Computed values

Na2SnCl5F [Cm, no. 8] by PBEsol (remark: doubtful) → directionally averaged hole effective mass (harmonic mean) 3.986 m₀
CoCuAl2 [Pmc21, no. 26] by PBEsol (remark: without LO-TO splitting) → highest optical phonon frequency at Γ 455 cm-1